Calculated properties

We ran HSE on a neutral missing magnesium atom (V(Mg)) in MgZn₂S₃ (space group I4̄m2) (30-atom supercell, elemental reference states) (remark: doubtful: it includes the strain energy of another functional's geometry) and found that its formation enthalpy is 6.5 eV.
We ran r²SCAN on a neutral thallium-on-zirconium antisite (Tl(Zr)) in Tl₂PbZrS₄ (space group C2/c) (32-atom supercell, elemental reference states) and found that its formation enthalpy is 5.9 eV.
When iodine replacing selenium (I(Se)) (site 1 of 2) in TiPt₂S₂Se₄ (space group P3̄m1) (1 out of 16) is calculated with r2SCAN+SOC (remark: doubtful: it includes the strain energy of another functional's geometry), the ΔE_sub is 0.9 eV.
We ran GW (G0W0@r2SCAN) on HfSi₄Ge₂C₇ (space group Cm) and found that its theoretical energy gap is 1.8 eV.